When PdMn2Zr3 (P4/mmm) is calculated with r2SCAN, the magnetic Curie temperature is 1040 K, the T_MF is 1360 K, the θ_CW is 1360 K, the magnon bandwidth W is 443 meV, the spin wave stiffness parameter D_sw is 944 meV Å² and the A_ex is 15 pJ/m.
When ZnZrMgSc (P4mm) is calculated with r2SCAN, the magnetic Curie temperature is 60 K, the T_MF is 81 K, the θ_CW is 81 K and the magnon bandwidth W is 219 meV.